1. Hf$_{5}$C$_{4}$N (Immm): DFT-r2SCAN mean Bader charge (Hf) 2.09 e, mean Bader charge (C) -2.13 e, mean Bader charge (N) -1.91 e
2. HfTaC$_{2}$ (R-3m): DFT-r2SCAN states at the Fermi level 0.27 per eV per atom